DFT (PBEsol) run on Sr4Zn3Si (space group Pmm2), aluminum at the zinc position (Al_Zn) (site 1 of 3), 1 in 12 finished: density of states N(E) averaged over approximately EF ± 0.4 eV = 0.777 states/eV per atom
BLYP run on WB2 (space group R-3m), titanium at the tungsten position (Ti_W), 25% Ti finished: density of states N(E) averaged over approximately EF ± 0.4 eV = 0.265 states/eV per atom
hybrid DFT (HSE06) run on Al4Zr2C5 (space group R-3m), iron at the aluminum position (Fe_Al) (site 2 of 2), 1 in 12 finished: density of states N(E) averaged over approximately EF ± 0.4 eV = 0.060 states/eV per atom
hybrid DFT (HSE06) run on SnSb3Te6, selenium at the tellurium position (Se_Te) (site 3 of 6) in a sheet, 1 in 12 finished: density of states N(E) averaged over approximately EF ± 0.4 eV = 0.298 states/eV per atom
hybrid DFT (HSE06) run on ScZn2 (space group P63/mmc), indium at the zinc position (In_Zn) (6-fold site), 1 in 24 finished: density of states N(E) averaged over approximately EF ± 0.4 eV = 0.584 states/eV per atom
r2SCAN+SOC run on SrMg8Zn4 (space group C2/m), neutral zinc vacancy (V_Zn), 26-atom cell finished: density of states N(E) averaged over approximately EF ± 0.4 eV = 0.382 states/eV per atom
HISS run on Sn3Si7 (space group Imm2) finished: density of states N(E) averaged over approximately EF ± 0.4 eV = 0.044 states/eV per atom
hybrid DFT (HSE06) run on SrMgIrO6 (space group P312), neutral Mg interstitial, 27-atom cell (remark: doubtful: the run may have ended in a false, metastable or unconverged electronic or spin state) finished: density of states N(E) averaged over approximately EF ± 0.4 eV = 0.228 states/eV per atom
DFT (r2SCAN) run on ZrCu2Zn10 (space group P-1), magnesium at the zinc position (Mg_Zn) (10-fold site), 1 in 20 finished: density of states N(E) averaged over approximately EF ± 0.4 eV = 0.276 states/eV per atom
DFT-LDA run on L12 TiAl3 (space group Pm-3m) finished: density of states N(E) averaged over approximately EF ± 0.4 eV = 0.546 states/eV per atom
DFT (r2SCAN) run on Ni2AgIn3 (space group Cmmm), zinc at the silver position (Zn_Ag), 1 in 6 finished: density of states N(E) averaged over approximately EF ± 0.4 eV = 0.430 states/eV per atom
DFT (r2SCAN) run on Mg2Rh3Si (space group Cmmm), neutral silicon-on-magnesium antisite defect (Si_Mg) (next to 2 Mg, 8 Rh and 4 Si), 36-atom cell finished: density of states N(E) averaged over approximately EF ± 0.4 eV = 0.198 states/eV per atom